DFT results

| crystal | symmetry | case | theory | remark | result | experiment |
|---|---|---|---|---|---|---|
| BeTi₃B₅ | Imma | - | phonons alone in r2SCAN, at 300 K | - | electronic mean free path ℓ at room temperature calculated with r²SCAN 16.1 nm | - |
| V₅Nb₃O₂₀ | P4 | - | r2SCAN+U | without LO-TO splitting | top zone-centre optical mode 1030 1/cm | - |
| HfScB₄ | Pmma | - | r2SCAN meta-GGA | - | bulk elastic modulus 226 GPa | - |
| Tl₃AsS₄ | I4̄3m | - | r2SCAN+rVV10 | - | mass density 6.20 g/cc; energy above the convex hull of competing phases 45 meV/atom; energy of cohesion 3.13 eV per atom | Tl3AsS4 (Pnma): density 6.2 g/cm³ |
| W₂FeO₆ | Immm | wavelength: 633, thickness: 10 | r2SCAN, for the best-conducting or the mean polarisation | - | energy of the lowest-lying plasmon mode for the most conducting or the mean polarization 2.22 eV | - |
| Ta3SeS8 | P21/m | - | r2SCAN, for the best-conducting or the mean polarisation | - | energy of the lowest-lying plasmon mode for the most conducting or the mean polarization 2.90 eV | - |
| NbNa₂N₂ | R3̄m | - | r2SCAN+rVV10 | - | transparency bandwidth above the lowest plasmon energy 0.00 eV; energy width of the hyperbolic regime 0.39 eV; C* value in CIELAB colour space 16; CIE 1976 lightness (L*) 56; a* 7; b* component in CIE L*a*b* color space -14 | - |
| Ru₄Si₃ | I4/mmm | - | r2SCAN meta-GGA | - | heat of formation -0.5 eV per atom | - |
| CaInF3 | R3m | - | r2SCAN meta-GGA | - | heat of formation -3.2 eV per atom | - |
| Sc3Se4 | Pm-3m | - | r2SCAN meta-GGA | - | mean atomic volume 23 Å³/atom | - |
| Cr4AlSiB4 | P2/m | - | r2SCAN meta-GGA | - | bulk elastic modulus 244 GPa | - |
| KBaYWO6 | F-43m | temperature: 900, bands: hse06, carriers: electrons, doping: 19 | AMSET without the carriers' screening of phonons (r2SCAN's bands fitted to HSE06's, with spin-orbit coupling) | - | n-type carrier mobility at 900 K computed with AMSET 3 cm2/V·s; μe (AMSET, 900 K, second-best axis) 3 cm2/V·s; ratio of POP to total scattering rate for electrons in the pristine crystal at T = 900 K 100 %; intrinsic electron–polar-phonon scattering rate at 900 K 760.6 per ps; AMSET-calculated mobility at 900 K for an electron concentration of 10¹⁹ cm⁻³ 3 cm2/V·s; electron conductivity σn at 900 K (10¹⁹ electrons/cm³, AMSET) 4 S/cm | - |